2H-molybdenum(IV) sulfide, F_S center, 2H polytype, at the measured lattice, charge -1, atom: Mo with 1 F at 2.16 Å and 5 S at 2.39 to 2.41 Å, 2.2 Å from the defect / PBEsol ΔSCF on r2SCAN geometries (remark: such values missed their lab check, which had only other elements) / ΔBE(Mo 3d) vs. defect-free bulk -0.30 eV
Mo(110)/a-Al₂O₃/Mo(110) MIM structure with 6.2 added oxygen atoms per nm², Mo atom (bonded to 2 O at 2.10 to 2.28 Å, 1 N at 2.11 Å and 4 Mo at 2.77 to 3.27 Å; bonded to the added N; in the electrode's outer plane) at interstitial N (1.3 Å outside the electrode's outer plane) in a stack / PBEsol ΔSCF on r2SCAN geometries (remark: atoms' shifts narrowly missed their lab check; one small model of the interface; the stack has a lower, rebuilt form; includes a wider rearrangement of the stack) / change in the same atom's Mo 3d binding energy on introducing the defect 0.44 eV / Mo 3d ΔBE, initial-state part (with defect minus without, same atom) 0.45 eV / final-state component of the Mo 3d CLS vs. the same atom in the defect-free cell -0.01 eV